DFT results

Crystal	System	Functional	Minimum Ru-Rh distance from the solute [Å]	Q_Bader(Ru solute) [e]	V_Vor(Ru solute) [Å3]
Ru solute atom at the [001] symmetric tilt Σ5 (310) grain boundary in face-centred cubic Rh	optimal segregation site, A = 0.91 nm² per solute atom	r2SCAN meta-GGA	2.61	0.27	13.5